First-principles data

Within r2SCAN, the complex formed by an interstitial carbon atom and gallium on a lattice site in diamond cubic elemental silicon (in the q = -1 charge state) (remark: such values missed their lab check; one k-point can split like atoms by about 0.3 eV; the frozen core may make Si's shifts 10 to 20% too large) is found to have an initial-state Si 2p core-level binding energy shift relative to the pristine crystal, averaged over 2 atoms at 4.0 Å from the defect center (lower value of 2 inequivalent site types at that distance) of -0.41 eV, an initial-state chemical shift of the silicon 2p binding energy, referenced to the perfect lattice, for the atom with the higher value of 2 distinct kinds lying 4.0 Å from the centre of the defect of -0.29 eV, an initial-state EB(defective) − EB(pristine) for Si 2p, averaged over 2 atoms 4.4 Å from the defect center of -0.28 eV and an initial-state EB(defective) − EB(pristine) for Si 2p, averaged over 2 atoms 4.8 Å from the defect center of -0.46 eV.